Computed values

formula & symmetry & case & theory & remark & result \\
\hline
AlCu$_{2}$InO$_{4}$ & P-3m1, trigonal & in the unit cell of Cu$_{2}$InGaO$_{4}$ & GW (G₀W₀@PBEsol) & - & calculated minimum direct band gap 2.205 eV \\
AlFeMnNi & F-43m, cubic & - & PBEsol & - & E$_{f}$ -0.3 eV/atom \\
magnesium thioaluminate & - & sheet & PBEsol & - & length of lattice vector a 3.677 Å; average nearest-neighbor distance 2.266 Å; separation of the outermost nuclei along the surface normal 9.029 Å \\
Ba2ZrMnO6 & P4/mmm & - & PBE & not the ground state & magnetic moment 0.3 μB per atom \\